Calculated properties

| compound | case | functional | remark | result |
|---|---|---|---|---|
| gas-phase reaction ZrEtCl3 → ZrHCl3 + C2H4 | - | ωB97M(2)//PBE0-D3(BJ) | not checked against measurements; the saddle lies below the separated products | enthalpy of activation at 298 K (one step) 120.5 kJ/mol |
| otherwise H-passivated Si(110) surface | reaction PH3(g) → PH2* + H* (dissociative adsorption) at two bonded surface atoms (bare Ge and bare Ge), 1.25 nm² simulation cell | transition-state theory on HSE06-D3(BJ)//r²SCAN+rVV10 | r2SCAN+rVV10 missed its lab check on barriers | log10[k(800 °C)/s⁻¹], starting from the adsorbed state 8.6; log10[k(1000 °C)/s⁻¹], starting from the adsorbed state 9.2 |
| SnBr3 + Br⁺ dissociation channel of isolated SnBr4⁺ | - | ωB97M-V//ωB97X-D3(BJ) | not checked against measurements | E_diss at 0 K 4.32 eV |
| surface reaction SiCH3(ads) + H(ads) → CH4(ads) + Si(ads) on Si-terminated IrSi(011) (lattice parameters b < a < c) | - | rev-vdW-DF2 | not checked against measurements | ΔE of reaction with adsorbates at infinite separation 0.37 eV |